Relaxed structures from a DFT study of NO adsorbed on a free monolayer of WSe2

They can include metastable forms and reference structures, such as a clean host or a free molecule. Learned potentials proposed many of the starting structures, and made any amorphous part.

A slab (NOSe32W16, net moment 1 μB), relaxed in r2SCAN+rVV10 with the first atom held:
50
Lattice="13.1999 0 0 -6.5999 11.4314 0 0 0 20" pbc="T T F"
Se 1.65 0.953 5
Se 4.951 0.953 4.997
Se 8.25 0.953 4.997
Se 11.551 0.953 4.998
Se 0.001 3.81 5
Se 3.301 3.812 4.997
Se 6.601 3.811 4.998
Se 9.901 3.812 4.998
Se -1.649 6.668 4.999
Se 1.651 6.668 4.999
Se 4.951 6.669 4.998
Se 8.251 6.669 4.999
Se -3.3 9.526 4.999
Se 0 9.526 4.998
Se 3.301 9.526 4.998
Se 6.601 9.527 4.998
W -0.001 1.906 6.665
W 3.303 1.907 6.661
W 6.601 1.906 6.662
W 9.9 1.906 6.661
W -1.649 4.763 6.664
W 1.652 4.763 6.663
W 4.951 4.764 6.663
W 8.251 4.764 6.663
W -3.299 7.621 6.663
W 0.001 7.621 6.663
W 3.301 7.621 6.663
W 6.601 7.622 6.663
W -4.95 10.477 6.663
W -1.65 10.479 6.663
W 1.651 10.479 6.662
W 4.951 10.479 6.662
Se 1.654 0.952 8.323
Se 4.951 0.953 8.327
Se 8.251 0.953 8.326
Se 11.546 0.952 8.326
Se 0.001 3.812 8.329
Se 3.302 3.811 8.328
Se 6.601 3.811 8.327
Se 9.901 3.81 8.328
Se -1.649 6.668 8.328
Se 1.651 6.669 8.328
Se 4.951 6.669 8.327
Se 8.251 6.669 8.328
Se -3.299 9.526 8.328
Se 0.001 9.527 8.327
Se 3.301 9.527 8.327
Se 6.6 9.527 8.329
N 0.345 0.942 11.245
O -0.136 1.967 11.432

A slab (NOSe32W16, net moment 1 μB), relaxed in r2SCAN+rVV10 with the first atom held:
50
Lattice="13.1999 0 0 -6.5999 11.4314 0 0 0 20" pbc="T T F"
Se 1.65 0.953 5
Se 4.95 0.953 4.999
Se 8.25 0.953 4.999
Se 11.551 0.953 5
Se 0 3.81 4.998
Se 3.301 3.81 4.998
Se 6.601 3.81 4.999
Se 9.901 3.81 4.998
Se -1.65 6.668 4.998
Se 1.651 6.669 4.997
Se 4.951 6.668 4.998
Se 8.251 6.668 4.998
Se -3.299 9.526 4.999
Se 0 9.527 4.999
Se 3.3 9.526 4.997
Se 6.602 9.525 4.997
W 0.001 1.907 6.665
W 3.3 1.905 6.664
W 6.601 1.905 6.664
W 9.899 1.907 6.664
W -1.65 4.763 6.662
W 1.651 4.764 6.661
W 4.951 4.763 6.663
W 8.252 4.763 6.663
W -3.299 7.621 6.663
W 0.001 7.621 6.662
W 3.301 7.621 6.662
W 6.601 7.62 6.663
W -4.95 10.478 6.663
W -1.65 10.479 6.664
W 1.651 10.479 6.663
W 4.951 10.476 6.661
Se 11.548 0.95 8.323
Se 1.651 0.951 8.33
Se 4.95 0.953 8.328
Se 8.25 0.952 8.328
Se 0.002 3.815 8.326
Se 3.3 3.811 8.328
Se 6.601 3.811 8.328
Se 9.902 3.811 8.33
Se -1.649 6.668 8.327
Se 1.651 6.668 8.326
Se 4.95 6.668 8.327
Se 8.251 6.668 8.328
Se -3.3 9.526 8.328
Se 0.001 9.526 8.327
Se 3.301 9.525 8.327
Se 6.6 9.525 8.328
N -1.049 2.116 11.233
O 0.076 2.012 11.436

A slab (NOSe32W16, net moment 1 μB), relaxed in r2SCAN+rVV10 with the first atom held:
50
Lattice="13.1999 0 0 -6.5999 11.4314 0 0 0 20" pbc="T T F"
Se 1.65 0.953 5
Se 4.949 0.953 5.001
Se 8.249 0.953 5.001
Se 11.548 0.953 5.003
Se -0.001 3.812 5
Se 3.3 3.811 5.001
Se 6.599 3.811 5.002
Se 9.898 3.811 5.002
Se -1.652 6.669 5.002
Se 1.648 6.669 5
Se 4.95 6.669 5.001
Se 8.248 6.669 5.002
Se -3.301 9.527 5.002
Se -0.001 9.527 5.001
Se 3.299 9.527 5.001
Se 6.598 9.527 5.003
W 0.002 1.907 6.664
W 3.299 1.906 6.665
W 6.6 1.905 6.666
W 9.897 1.907 6.666
W -1.651 4.763 6.666
W 1.649 4.764 6.665
W 4.949 4.764 6.666
W 8.249 4.764 6.666
W -3.301 7.622 6.666
W -0.001 7.622 6.665
W 3.299 7.621 6.663
W 6.599 7.622 6.667
W -4.951 10.48 6.666
W -1.651 10.48 6.666
W 1.649 10.48 6.665
W 4.948 10.478 6.668
Se 1.65 0.954 8.33
Se 4.949 0.953 8.33
Se 8.249 0.952 8.332
Se 11.55 0.957 8.325
Se 0 3.811 8.329
Se 3.299 3.812 8.329
Se 6.599 3.811 8.331
Se 9.899 3.812 8.331
Se -1.651 6.669 8.33
Se 1.649 6.669 8.329
Se 4.948 6.669 8.33
Se 8.249 6.669 8.331
Se -3.301 9.527 8.331
Se -0.001 9.527 8.33
Se 3.296 9.524 8.329
Se 6.6 9.527 8.332
N 4.226 11.318 11.244
O 4.879 10.4 11.469

A slab (NOSe32W16, net moment 1 μB), relaxed in r2SCAN+rVV10 with the first atom held:
50
Lattice="13.1999 0 0 -6.5999 11.4314 0 0 0 20" pbc="T T F"
Se 1.65 0.953 5
Se 4.949 0.953 5
Se 8.251 0.953 5.003
Se 11.549 0.953 5.001
Se -0.001 3.812 5.001
Se 3.3 3.812 5.001
Se 6.6 3.812 5.001
Se 9.9 3.81 5.003
Se -1.65 6.668 5.003
Se 1.65 6.669 5.002
Se 4.949 6.669 5.002
Se 8.25 6.669 5.002
Se -3.3 9.526 5.002
Se 0 9.526 5.002
Se 3.3 9.527 5.001
Se 6.6 9.526 5.001
W 0.001 1.906 6.664
W 3.3 1.906 6.665
W 6.597 1.908 6.664
W 9.902 1.906 6.668
W -1.65 4.763 6.667
W 1.65 4.764 6.666
W 4.95 4.764 6.666
W 8.249 4.763 6.667
W -3.3 7.621 6.667
W 0 7.622 6.667
W 3.3 7.622 6.666
W 6.6 7.622 6.666
W -4.95 10.48 6.665
W -1.65 10.48 6.666
W 1.651 10.477 6.667
W 4.95 10.479 6.666
Se 1.65 0.954 8.329
Se 4.949 0.954 8.33
Se 8.246 0.953 8.326
Se 11.554 0.952 8.33
Se 0 3.81 8.331
Se 3.299 3.811 8.33
Se 6.599 3.811 8.331
Se 9.899 3.812 8.333
Se -1.65 6.669 8.332
Se 1.65 6.669 8.331
Se 4.949 6.669 8.331
Se 8.249 6.669 8.331
Se -3.3 9.527 8.33
Se -0.001 9.527 8.332
Se 3.301 9.527 8.333
Se 6.6 9.527 8.33
N 9.558 0.893 11.234
O 10.045 1.913 11.436

A slab (NOSe32W16, net moment 1 μB), relaxed in r2SCAN+rVV10 with the first atom held:
50
Lattice="13.1999 0 0 -6.5999 11.4314 0 0 0 20" pbc="T T F"
Se 1.65 0.953 5
Se 4.949 0.953 5
Se 8.249 0.953 4.999
Se 11.549 0.954 4.998
Se 0 3.811 5
Se 3.3 3.811 5.001
Se 6.598 3.811 4.999
Se 9.9 3.811 4.998
Se -1.65 6.669 5
Se 1.65 6.669 5.001
Se 4.95 6.669 5.002
Se 8.249 6.669 4.999
Se -3.301 9.527 4.999
Se -0.001 9.526 5
Se 3.298 9.526 4.999
Se 6.6 9.526 5.001
W 0 1.905 6.664
W 3.299 1.906 6.665
W 6.599 1.906 6.664
W 9.899 1.906 6.663
W -1.651 4.763 6.664
W 1.65 4.763 6.665
W 4.95 4.764 6.665
W 8.25 4.763 6.662
W -3.3 7.622 6.664
W 0 7.621 6.665
W 3.3 7.622 6.665
W 6.601 7.62 6.666
W -4.948 10.48 6.665
W -1.651 10.479 6.665
W 1.649 10.479 6.664
W 4.946 10.48 6.662
Se 1.65 0.953 8.33
Se 4.949 0.953 8.329
Se 8.249 0.953 8.328
Se 11.549 0.953 8.328
Se -0.001 3.811 8.329
Se 3.3 3.811 8.33
Se 6.601 3.811 8.329
Se 9.899 3.811 8.328
Se -1.651 6.668 8.329
Se 1.649 6.669 8.329
Se 4.949 6.669 8.331
Se 8.252 6.665 8.328
Se -3.3 9.525 8.331
Se -0.001 9.527 8.329
Se 3.299 9.527 8.329
Se 6.598 9.53 8.324
N 7.364 8.458 11.222
O 6.706 7.55 11.47
